According to RPBE//r²SCAN+rVV10, the reaction O-SiH2(NEt2)* + N2H4 → O-SiH2(NHNH2)* + HNEt2 (co-reactant's ligand exchange; following O-H* + SiH2(NEt2)2 → O-SiH2(NEt2)* + HNEt2; the grafted Si is bonded to one O of the surface) on (101)-oriented alpha-cristobalite SiO$_{2}$ with a silanol number of 4.9 OH/nm2 (all single silanols) (1.63 nm² supercell) (remark: r2SCAN+rVV10 missed its lab check on barriers; a higher saddle may lie on the way; the by-product is still bonded) has an E$_{a}$,rev (from adsorbed products) of 0.10 eV.

At the r²SCAN+rVV10 level, the reaction CH2* → CH* + H* (decomposition of an adsorbed fragment; the group's H moves to a surface Si atom that is two bonds from its site) bridging the two atoms of one dimer (Si and Si) on otherwise bare Si(001)-(2×1) (2.36 nm² surface cell) (remark: this method missed its lab check on barriers) shows an activation energy of the reverse reaction of 1.46 eV.

At the ωB97M-V//r²SCAN+rVV10 level, the etch step *ZnCl + HCl(g) → *ZnCl-Cl + H (on 1 S) (HCl splitting its H-Cl bond; once the site has reacted with 1 HCl) on zb-ZnS(110), bare (1.22 nm² surface cell) (remark: not checked against measurements; a barrierless path may exist; a higher saddle may lie on the way; the saddle covers only a later part of the step; the saddle covers only part of the step) shows an activation energy of the reverse reaction of 0.17 eV.

At the HSE06-D3(BJ)//r²SCAN+rVV10 level, the etch step *OH + *OH → *O + H2O(g) (H2O forming from OH and a neighbouring OH; once the site has reacted with 2 HBr) on unmodified (001) face of monoclinic-phase ZrO$_{2}$ (1.07 nm² surface cell) (remark: not checked against measurements; a higher saddle may lie on the way; the initial surface may have a lower form; the product is barely a minimum; the saddle covers only a later part of the step; the saddle covers only part of the step; the surface is metastable, as it has a lower form) shows an E$_{a}$,rev (from the adsorbed products) of 0.01 eV.

At the RPBE level, an O vacancy near the SiO$_{2}$/4H-SiC interface on the polar basal-plane faces (2.6 Å into the amorphous SiO2 from interface 2, the C face, (000-1), of 4H-SiC against SiO2, total charge 0, reaction: Si-Si + H2O → Si-OH + H-Si) (remark: one path at one site in one model; the top is that of the reactants' approach, before the bond breaks; the bond breaks after this top; not checked against measurements) shows a reverse reaction barrier of 2.48 eV.